First-principles data

Q: What does DFT-r2SCAN give for ScMgNiIn (#216)?
A: The volume is 17.3 Å³ per atom.

Task: estimate the r2SCAN's bands with HSE06's correction to the gap (with spin-orbit coupling) result for CsNdO2 (#194) (remark: 4f levels left out).
Answer: theoretical band gap with spin-orbit coupling 4.17 eV